First-principles data

[r²SCAN] Al4Ni2TaTi (space group Pmm2), -3% uniaxial strain along [001]: density of states within about 0.2 eV of the Fermi level = 0.772 states/eV per atom, energy relative to the unstrained cell = 8.205 meV/atom, uniaxial stress, positive in tension = -5.475 GPa
[HSE] RuPbTeO6 (space group P312), +1% biaxial strain in the (0001) plane (remark: without LO-TO splitting): highest zone-center phonon = 674 cm⁻¹
[GGA-PBEsol] Li4SrBa (space group Immm) (remark: without LO-TO splitting): highest zone-center phonon = 285 cm⁻¹
[r²SCAN] 4H-ZnS (space group P63mc), -1.2% uniaxial strain along [11-20]: mean transverse strain = 0.345 %
[GGA-PBEsol] Cu2TiSi (space group P4/mmm): resistivity times mean free path, ρλ (mean over directions) = 10.14 10⁻¹⁶ Ω m², resistivity times mean free path, ρλ (in the basal plane) = 10.67 10⁻¹⁶ Ω m², resistivity times mean free path, ρλ (along c) = 9.216 10⁻¹⁶ Ω m², Poisson's ratio (Hill average) = 0.298, longitudinal speed of sound in a polycrystal = 6.248 km/s, transverse speed of sound in a polycrystal = 3.351 km/s
[HSE] BaAg2SnS4 (space group I222), -3.6% uniaxial strain along [010], other dimensions held: theoretical band gap = 1.35 eV; vs measured: unstrained BaAg2SnS4 (orthorhombic, I222): band gap 1.77 eV (single crystal)
[r2SCAN+rVV10] PtSn2Se6 (space group P-31m), +1.5% biaxial strain in the (0001) plane: lattice constant a = 6.637 Å, lattice constant c = 6.019 Å, density = 6.554 g/cm³, mean distance to the nearest neighbour = 2.570 Å, shortest distance from Pt to its first shell of neighbours = 2.525 Å, longest distance from Pt to its first shell of neighbours = 2.525 Å
[HSE] Au2Ti3 (space group I4/mmm): formation energy = -0.29 eV per atom
[mBEEF] Sc3GeC (space group Pm-3m): theoretical band gap = 0.00 eV
[r2SCAN+D3(BJ)-ATM] AlScGa6O12 (space group R-3): static dielectric constant = 20.3
[GGA-PBEsol] Zn4HgTe5 (space group R3m), at 1 GPa: lowest optical phonon at the zone centre (negative if imaginary) = 19.80 cm⁻¹
[rMS-RPBEl] GaCu2CaSi (space group I4mm), on the lattice of CaRh2GaSi: density of states within about 0.2 eV of the Fermi level = 0.413 states/eV per atom